(100)-oriented Y3Ni2Si2 surface (#71), film 8.0 angstroms in thickness
functional: r2SCAN+rVV10
work function: 3.58 eV

Cr3Co, thin film exposing the (001) face, slab thickness ca. 8 Å, Miller indices {110} in the underlying cubic lattice, Ni substitution at the outermost Co positions
functional: r2SCAN
remark: doubtful
work function: 4.68 eV

(110)-oriented MgAu2Bi surface (#123), film 12.1 angstroms in thickness
functional: r2SCAN+D4
work function: 4.19 eV

(001)-oriented TlNiO3 surface (#62), film 5.2 angstroms in thickness
functional: PBEsol
work function: 5.66 eV

Mg2AuAg (Fm-3m), (110) surface, 13.9 Å film
functional: HSEsol
work function: 4.17 eV

AuAg2S2 (I4/mmm), (101) surface, 7.2 Å film
functional: r2SCAN+SOC
work function: 5.62 eV

(10-10)-oriented ScZrIn surface (#194), film 13.0 angstroms in thickness
functional: r2SCAN
work function: 3.58 eV

(001)-oriented Ag2In surface (#63), film 9.6 angstroms in thickness
functional: r2SCAN
work function: 4.35 eV